Calculated properties

| Compound | Case | Theory | Average O–Al bond length over 2 bonds to the defect O [Å] |
|---|---|---|---|
| AlN (aluminum nitride) | O substitutional on N next to a S substitutional on N (O_N–S_N), defect charge 0, C1 point symmetry | RPBE at r²SCAN's lattice | 1.784 |